Calculated properties

Ru(0001) on C(111) (diamond structure) by r2SCAN+rVV10 (remark: this method failed its lab check) -> work of separation W_sep 2.78 J m-2, work of adhesion (lesser of the work of separation and twice the metal surface energy) 2.78 J m-2, Young's contact angle 98 deg
Rh (111)/zircon-structured HfSiO₄ (101) interface by r2SCAN+rVV10 (remark: this method failed a lab check: a work of adhesion's change between two substrates) -> work of separation W_sep 1.39 J m-2, work of adhesion (lesser of the work of separation and twice the metal surface energy) 1.39 J m-2, Young's contact angle 119 deg
film of YPt₂ (111) on Ti₃SiC₂ (0001) by r2SCAN+rVV10 -> work of separation W_sep 4.90 J m-2, shortest interatomic distance across the interface 2.66 angstrom, ΔΦ (YPt₂ relative to Ti₃SiC₂) 0.13 eV
film of Ru (101̄0) on ZrH₂ (101) by r2SCAN+rVV10 -> work of separation W_sep 3.84 J m-2, shortest interatomic distance across the interface 1.77 angstrom, ΔΦ (Ru relative to ZrH₂) 1.08 eV